Calculated properties

[r²SCAN] amorphous InGaZnO4, Ga atom (bonded to 4 O; to 5 O without the defect; 2.16 Å from the defect) at an O vacancy holding one H (charge +1; as H on metal; the missing O was bonded to 1 In, 2 Ga and 1 Zn; nearest metals Zn at 2.0 Å, Ga at 2.2 Å, In at 2.3 Å, Zn at 3.3 Å and Ga at 3.4 Å) (remark: not checked against measurements; a learned potential made the glass; includes a lasting rearrangement of the glass; without the cell's charged background, about 0.2 eV higher per unit of positive charge; with the core hole its sign may differ): initial-state chemical shift of the Ga 1s binding energy from its mean in the defect-free film = 0.52 eV, initial-state chemical shift of the Ga 1s XPS binding energy from the same atom's defect-free value = 0.20 eV